| Formula | Symmetry | Method | Plasma energy ħω_p [eV] | Square root of the mean-square Fermi velocity [×10⁵ m/s] | ρλ [×10⁻¹⁶ Ω m²] | ω_p,min [eV] | Largest principal value of ω_p [eV] | Product of bulk resistivity and mean free path (ρ_0λ) along the optimal axis [×10⁻¹⁶ Ω m²] |
|---|---|---|---|---|---|---|---|---|
| intermetallic CrNiIr₆ | P4/mmm | DFT (r2SCAN) | 6.45 | 5.20 | 6.68 | 6.13 | 6.61 | 6.48 |